DFT results

[r2SCAN] hydrogen interstitial defect in amorphous In-Ga-Zn oxide of metal composition In:Ga:Zn = 2:2:1, mean over O sites with In2Ga1Zn1 coordination (remark: a learned potential made the glass; not checked against measurements): ΔE relative to the O-site average, q = +1 = 0.11 eV
[LAK on r2SCAN geometries] amorphous InGaZnO4 (cooled at 270 K/ps), Ga atom (bonded to 4 O; 2.54 Å from the defect) at an O vacancy holding one H (charge +1; as H on metal; the missing O was bonded to 1 In and 3 Zn; nearest metals Zn at 1.9 Å, Zn at 2.3 Å, In at 2.6 Å, Zn at 2.9 Å and Ga at 3.2 Å) (remark: such values missed their lab check; a learned potential made the glass; includes a lasting rearrangement of the glass; the sign means little, as η is near 1): ⁷¹Ga quadrupole coupling C_Q (eQV_zz/h) = -18.0 MHz
[r2SCAN] monoclinic HfO2 of space group P21/c doped with Al (6.25% of cation sites) and Ti (3.12% of cation sites), compensated by vacancies on 1.56% of O sites, zero pressure, one Hf29Al2TiO63 SQS: mean static dielectric constant at fixed strain = 18.3, lowest principal static κ at fixed strain = 15.0, ε_2^S (static, ε_1^S ≤ ε_2^S ≤ ε_3^S, principal values) = 18.7, largest principal low-frequency dielectric constant, clamped (fixed strain) = 21.2
[PBEsol] polar orthorhombic (Pca21) HfO2, (101) film, -2% biaxial strain, single domain, axis 1 = long axis, axis 3 ∥ P (fluorite reference) (remark: not checked against measurements): elastic modulus C11 = 432 GPa, elastic modulus C22 = 394 GPa, elastic modulus C33 = 394 GPa, elastic modulus C23 = 139 GPa, elastic modulus C13 = 136 GPa, elastic modulus C12 = 184 GPa